Sb₂TeSe (R3̄m) was studied in SevenNet-0 (machine-learned potential) (remark: doubtful: it relaxed to a cell whose proportions differ from the given one's by over 8%), where its enthalpy of formation equals -0.04 eV per atom.